First-principles data

compound  symmetry  system  functional  remark  result
V5Mo4Rh  P4/mmm  (1 1 0)-oriented surface, 6.4 Å thick layer  r2SCAN  -  average distance from each atom to its closest neighbor 2.558 Å; slab thickness between the outermost nuclei 4.355 Å; smallest interatomic separation 2.475 Å
Th2NSbO  I-4m2  (100) surface, 8.0 Å film  PBEsol  -  average distance from each atom to its closest neighbor 2.438 Å; slab thickness between the outermost nuclei 6.164 Å; smallest interatomic separation 2.158 Å
Mo5Ir4Rh  P4/mmm  (1 1 0)-oriented surface, 3.9 Å thick layer  r2SCAN  -  average distance from each atom to its closest neighbor 2.549 Å; slab thickness between the outermost nuclei 1.755 Å; smallest interatomic separation 2.514 Å
Sc3BC3  -  thin (110)-oriented layer, approximately 12 Å thick, indexed in the ordered unit cell, with Hf on the outermost Sc sites  PBEsol  -  average distance from each atom to its closest neighbor 1.892 Å; thickness t measured between outermost atomic centres 9.514 Å; minimum distance d_min from a substitution site to any atom in the rest of the slab 2.145 Å
Ru2NiCu  P4/mmm  (1 1 0)-oriented surface, 7.2 Å thick layer  r2SCAN  -  average distance from each atom to its closest neighbor 2.476 Å; slab thickness between the outermost nuclei 5.417 Å; smallest interatomic separation 2.440 Å
Pb3SSeTe  C2/m  (1 0 0)-oriented surface, 13.0 Å thick layer  HSE06  -  average distance from each atom to its closest neighbor 2.884 Å; slab thickness between the outermost nuclei 11.87 Å; smallest interatomic separation 2.740 Å
CaRuSn  P4/nmm  (1 0 0)-oriented surface, 6.8 Å thick layer  r2SCAN  -  average distance from each atom to its closest neighbor 2.714 Å; slab thickness between the outermost nuclei 4.631 Å; smallest interatomic separation 2.578 Å
Fe2Ir  Cmcm  (0 0 1)-oriented surface, 10.1 Å thick layer  PBEsol  not the ground state; doubtful  average distance from each atom to its closest neighbor 2.500 Å; slab thickness between the outermost nuclei 8.131 Å; smallest interatomic separation 2.491 Å